DFT results

Calculations on the C interstitial complexed with the O interstitial in silicon (charge +1, spin 1/2, about Cs symmetry, nucleus: Si with 1 O at 1.77 Å, 1 C at 1.82 Å and 3 Si at 2.32 to 2.59 Å, 1.82 Å from the atom with the most spin, mean of 2 alike) with r2SCAN on HSE06 geometries (remark: sensitive to the k-mesh; rough, as it's sensitive to the k-mesh; the isotropic part lacks core polarization) yield a Si-29 contact hyperfine constant of 34.5 MHz and an anisotropic ²⁹Si hyperfine constant b (A∥ = a + 2b) of 1.00 MHz.